DFT results

1. YScO3 in #155: r2SCAN meta-GGA net magnetic moment 0.00 μB/atom
2. Cu2MgO4 in #88: DFT-LDA net magnetic moment 0.00 μB/atom
3. CsMoP2Se7 in #5: r2SCAN meta-GGA net magnetic moment 0.00 μB/atom
4. CsCrMo2O8 in #164: r2SCAN+U net magnetic moment 0.00 μB/atom
5. TaNbSe in #129: r2SCAN+rVV10 net magnetic moment 0.00 μB/atom
6. CrVF5 in C2/c: DFT (PBE) net magnetic moment 0.00 μB/atom; vs expt.: saturation moment per atom 0.123 μB
7. NaMnAs in #129: r2SCANh net magnetic moment 0.00 μB/atom
8. Ca3N2 in C2/m: r2SCAN meta-GGA net magnetic moment 0.00 μB/atom
9. Mn2In4O9 in Cm: r2SCAN+U net magnetic moment 0.00 μB/atom
10. Zr5As2Te4 in #166: r2SCAN+rVV10 net magnetic moment 0.00 μB/atom
11. AgInSiS4 in #82: r2SCAN+rVV10 net magnetic moment 0.00 μB/atom
12. LiMn2Ti3O8 in #166: r2SCAN meta-GGA (remark: the magnetic order is undecided) net magnetic moment 0.64 μB/atom
13. Ba2S3 in #109: r2SCAN meta-GGA net magnetic moment 0.00 μB/atom
14. SiP2 in Pmc21: r2SCAN+rVV10 net magnetic moment 0.00 μB/atom
15. RbAlSn2Te6 in #1: r2SCAN+rVV10 net magnetic moment 0.00 μB/atom
16. WMnFe in Imma: r2SCAN meta-GGA net magnetic moment 0.00 μB/atom
17. beta-SrCN2: r2SCAN meta-GGA net magnetic moment 0.00 μB/atom
18. SrCrTeF in P4/nmm: r2SCAN meta-GGA net magnetic moment 0.00 μB/atom
19. NaMn2CuAs2 in #129: r2SCAN meta-GGA net magnetic moment 0.00 μB/atom
20. Cs3NiO2(CO3) in P-1: r2SCAN+U (remark: the magnetic order is undecided) net magnetic moment 0.10 μB/atom
21. Heusler Ni2ZrIn in Fm-3m: r2SCAN meta-GGA net magnetic moment 0.00 μB/atom
22. Na3NbO4 in #186: r2SCAN meta-GGA net magnetic moment 0.00 μB/atom
23. FeAlCl6 in #146: r2SCAN+rVV10 net magnetic moment 0.00 μB/atom
24. Ac2Ni2O5 in #123: r2SCAN+U net magnetic moment 0.00 μB/atom